Calculated properties

At the DFT-PBEsol level, a lutetium-for-strontium substitution (Lu_Sr) in SrZnF4 (space group C2/c) (on 1 of 4 sublattice sites) (remark: doubtful: the moment doesn't fit the electron count, so bands are partly filled on this k-mesh) shows a net spin magnetisation per cell of 0.626 μ_B and a highest spin magnetic moment among all atomic sites of 0.209 μ_B.